Simulation summary

r²SCAN+rVV10 predicts that a neutral missing tellurium atom (v_Te) (site 5 of 6) in a sheet of Bi5SbSe3Te6 (30-atom cell) (remark: doubtful) has an electron affinity χ of 4.59 eV.
r²SCAN+rVV10 predicts that cobalt on the palladium site (Co_Pd) in PtPdNi6 [P4/mmm] (1 in 4) (remark: doubtful: it includes the strain energy of another functional's geometry) has a ΔE_sub of -0.06 eV.